First-principles data

Task: estimate the BEEF-vdW result for a Ge_{Al} center in NbIrCuAl (space group F-43m, #216) (substitution level 1/8).
Answer: substitution energy 1.43 eV

Q: What does HSE give for a thin film exposing the (10-10) face of Fe3Sn (ca. 9 Å thick, outermost tin exchanged for gallium)?
A: The DOS near EF (about ±0.2 eV) is 0.247 states/eV per atom, the spin polarization near the Fermi level is -6.86 % and the largest local spin magnetic moment μ_spin is 3.084 Bohr magnetons.

Task: estimate the HSE06+D3(BJ) result for Zr3TaSe8 (space group R-3m, #166).
Answer: computed VBM–CBM gap 0.00 eV

Q: What does HISS give for Rh2NiAl (space group Fm-3m, #225)?
A: The DOS near EF (about ±0.2 eV) is 0.508 states/eV per atom, the spin polarization near the Fermi level is -77.89 % and the largest local spin magnetic moment μ_spin is 1.355 Bohr magnetons.

Task: estimate the r2SCAN+SOC result for a neutral Au-on-Cu antisite in Au4Cu (space group C2/m) (30-atom cell, Au-rich).
Answer: ΔEf 0.08 eV

Q: What does vdW-DF2 give for the (0 1 0) facet of lapieite (CuNiSbS3) (d_slab = 11.1 Å)?
A: The VBM depth below vacuum is 5.51 eV.

Task: estimate the rVV10 result for Bi2S2Se (space group R-3m, #166).
Answer: computed min. direct gap 0.537 eV

Task: estimate the GGA-PBEsol result for K2FeNiCl6 (space group C2, #5).
Answer: magnetic moment per atom 0.60 μB/atom

Q: What does LDA give for a neutral Al_{i} center in Ti2AlN (space group R3m, #160) (28 atoms/cell) (remark: doubtful: the cell, or its vacuum, may be too small for this result)?
A: The DOS near EF (about ±0.4 eV) is 0.395 states/eV per atom.

Q: What does HSE give for a Ni_{Au} center in CaLaAuZn (space group F-43m, #216) (substitution level 1/8)?
A: The DOS near EF (about ±0.4 eV) is 0.582 states/eV per atom.

Task: estimate the HSE result for Co2Ni7PtPd2 (space group I4mm, #107) (remark: doubtful: it includes the strain energy of another functional's geometry).
Answer: E_f -0.15 eV/atom

Q: What does LDA give for O substituting for N (site 2 of 2) in Ti8Al4CN3 (space group P-3m1) (16.7% O)?
A: The DOS near EF (about ±0.4 eV) is 0.455 states/eV per atom.

Q: What does r²SCAN give for a (10-10)-oriented Co2Ni2Cu surface (space group P-3m1, #164) (d_slab = 6.4 Å)?
A: The computed VBM–CBM gap is 0.00 eV.

Q: What does LDA give for a (0 0 1)-oriented ZrGa2Al3 surface (space group C2/c, #15) (d_slab = 3.9 Å) (remark: doubtful: it includes the strain energy of another functional's geometry)?
A: The surface energy per unit area is 1.29 J/m².

Task: estimate the GGA-PBEsol result for a Zr_{Sc} center (4-fold site) in CaMgSc4O8 (space group R3m, #160) (substitution level 1/16) (remark: doubtful).
Answer: substitution energy 1.80 eV

Task: estimate the MACE-MPA-0 (machine-learned potential) result for BAl4PSb4 (space group Cm).
Answer: mean atomic volume 25.5 Å3/atom